Crystal  Space group  System  Theory  Result
PdInSb  P42/mmc  (101) surface  r2SCAN  work function 4.38 eV
tetragonal Pr₄SbTe₃  I4/mmm  -  r2SCAN+rVV10  volume 32.7 Å³/atom
monoclinic K₂Hf₃Se₆ (0 0 1) surface  C2/m  -  r2SCAN  surface energy 0.31 J/m2
orthorhombic CuCdVO₄  Cmcm  -  r2SCAN  density 5.53 g/cm³; energy above competing phases 27 meV/atom; cohesive energy 4.77 eV/atom